Computed values

Q: What does r2SCAN+rVV10 give for a freestanding HfO₂ membrane with (011) faces and 8 cation layers, derived from the polar oIII polymorph (Pca2_1) (polar axis ∥ c, biaxial strain ε = -1.5%, 1 × (OH⁻ on the +P face, H⁺ on the −P face) added per 36 Å² surface cell) (remark: not checked against measurements)?
A: The average bond length in cation layer 1 from the positive polar surface is 2.068 Å, the average bond length in cation layer 2 from the positive polar surface is 2.112 Å, the average bond length in cation layer 3 from the positive polar surface is 2.124 Å, the average bond length in cation layer 4 from the positive polar surface is 2.121 Å, the average bond length in cation layer 5 from the positive polar surface is 2.121 Å and the average bond length in cation layer 6 from the positive polar surface is 2.121 Å.

Q: What does r2SCAN+rVV10 give for a freestanding ZrO₂ membrane with (111) faces and 8 cation layers, derived from the polar oIII polymorph (Pca2_1) (polar c axis, 46 Å² surface cell with 4 H₂O adsorbed per face and 1 H⁺ moved from the P+ face to the P− face) (remark: not checked against measurements)?
A: The average bond length in cation layer 1 from the positive polar surface is 2.170 Å, the average bond length in cation layer 2 from the positive polar surface is 2.150 Å, the average bond length in cation layer 3 from the positive polar surface is 2.149 Å, the average bond length in cation layer 4 from the positive polar surface is 2.148 Å, the average bond length in cation layer 5 from the positive polar surface is 2.148 Å and the average bond length in cation layer 6 from the positive polar surface is 2.148 Å.

Task: estimate the r2SCAN+rVV10 result for a freestanding Hf₀.₅Zr₀.₅O₂ membrane with (111) faces and 5 cation layers, derived from the polar oIII polymorph (Pca2_1) (spontaneous polarization along c, Hf/Zr/Hf/Zr plane sequence, 1 H₂O/45 Å² adsorbed on each face, 1 H⁺/45 Å² shifted from the + face to the − face) (remark: not checked against measurements).
Answer: average bond length in cation layer 1 from the positive polar surface 2.140 Å, average bond length in cation layer 2 from the positive polar surface 2.139 Å, average bond length in cation layer 3 from the positive polar surface 2.139 Å, average bond length in cation layer 4 from the positive polar surface 2.138 Å and average bond length in cation layer 5 from the positive polar surface 2.129 Å